First-principles data

According to r²SCAN, Sn$_{3}$Zn$_{2}$O$_{8}$ (space group C2/m) has a mean electron mass of 0.27 m_e.

According to r2SCAN+rVV10, ZnHgS$_{2}$ (space group Pnma) has a mean electron mass of 0.20 m_e.

According to r2SCAN+rVV10, ScH2Br3 (space group P63/mmc) has a mean electron mass of 1.20 m_e.

At the r2SCAN+U level, Fe2ScSnO6 (space group P1) shows a mean electron mass of 3.20 m_e.

According to r²SCAN, GaNa$_{6}$As$_{3}$ (space group P$\bar{1}$) has a mean electron mass of 0.17 m_e.

At the r2SCAN+rVV10 level, PuAg$_{2}$Tl$_{2}$Te$_{4}$ (space group C2/m) shows a mean electron mass of 2.60 m_e.

At the r²SCAN level, Sn$_{2}$ThO$_{6}$ (space group C2/m) shows a mean electron mass of 0.42 m_e.

According to r²SCAN, GaNaSi$_{2}$O$_{6}$ clinopyroxene has a mean electron mass of 0.44 m_e.